compound	case	theory	La Bader charge [e]	combined Bader charge of the ligands [e]	distance the La atom is displaced outwards [angstrom]	bond length from the La atom to its nearest bonded surface atom [angstrom]	number of bonds anchoring the lanthanum atom to the surface that remain
LaF3(0001)	top La atom (originally bonded to 9 F) carrying 1 dmae (the surface has 1 F fewer; dmae = 2-dimethylaminoethoxide), 1.33 nm² cell	r2SCAN+rVV10	2.36	-0.66	0.11	2.43	8